crystal & system & functional & remark & result \\
\hline
TiN(111)/orthorhombic Hf$_{0.5}$Zr$_{0.5}$O$_{2}$/TiN(111) stack & interstitial O (1.4 Å outside the electrode's outer plane that the polarization points towards; nearest its centre are O at 0.0 Å, Ti at 2.2 Å and Ti at 2.2 Å) in a stack & PBEsol on r2SCAN geometries & atoms' shifts narrowly missed their lab check; one small model of the interface; the stack's own moments are left out & defect-induced O 1s BE shift in the initial-state approximation (one atom, 3.5 Å from the defect center) -0.01 eV \\
amorphous SiO2 on amorphous InGaZnO4 (model 2) & O vacancy with added N (charge +1; 2.2 Å into the amorphous InGaZnO4 from the interface; nearest its centre are N at 0.0 Å, O at 1.4 Å and Ga at 1.9 Å) in a stack & PBEsol on HSE06 geometries & atoms' shifts narrowly missed their lab check; one small model of the interface; includes a wider rearrangement of the stack; atoms move off their sites & defect-induced O 1s BE shift in the initial-state approximation (one atom, 3.3 Å from the defect center) 0.42 eV; defect-induced initial-state O 1s binding-energy shift averaged over 2 atoms 3.4 Å from the defect center 0.23 eV \\